Within DFT-HSE06, Mg_Si–Si_C in 4H-carborundum (P6₃mc) (4H polytype, charge +1, spin 1/2, on the hexagonal site of Si and the quasi-cubic site of C, about Cs symmetry, nucleus: Si with 3 Si at 2.30 to 2.47 Å, 2 C at 2.31 to 2.33 Å and 1 Mg at 2.46 Å, part of the defect and with the most spin) (remark: this charge is never the stable one; the isotropic part lacks core polarization) is found to have an isotropic ²⁹Si hyperfine parameter A_iso of 58.2 MHz and an axial component b of the ²⁹Si hyperfine tensor (A∥ = a + 2b) of -22.2 MHz.

Within DFT-HSE06, the Tc_C defect in carbon (Fd3̄m) (spin state with total moment 1 μB for defect charge 0 and 0 μB for defect charge -1) is found to have a configuration coordinate displacement ΔQ for the 0/-1 transition of 0.18 amu^½ Å and a max. atomic displacement, 0/-1 of 0.01 Å.